Computed values

- Ni9Cu3O16 in P-4m2: PBE+U mean atomic volume 10.1 Å^3/atom
- Ti2SO in Imm2, +1% uniaxial strain along [100]: GGA-PBEsol strain energy 0.957 meV per atom, uniaxial stress σ (positive in tension) 2.630 GPa
- ordered In0.5Al0.5N in Pna21: PET-MAD-S 1.6 (machine-learned potential) mean atomic volume 12.7 Å^3/atom
- BaAgAs in P63/mmc, +3% biaxial strain in the (10-10) plane: r²SCAN strain energy 14.18 meV per atom, average in-plane normal stress (+ tensile, − compressive) 2.666 GPa
- YCuOS in Pmm2: MACE-MPA-0 (machine-learned potential) bulk modulus B0 92 GPa
- anatase VO2, on the lattice of NbO2: WC maximum atom-resolved spin moment 1.119 μB
- ordered In0.5Ga0.5AlO3 in Cm, -3% biaxial strain in the (010) plane: SevenNet-0 (machine-learned potential) mean atomic volume 10.9 Å^3/atom
- Ba3SiSe in P3m1, on the lattice of Sr3SiSe: GGA-PBE average nearest-neighbor distance 3.213 Å, avg. NN distance at the Ba site (10 neighbors) 3.557 Å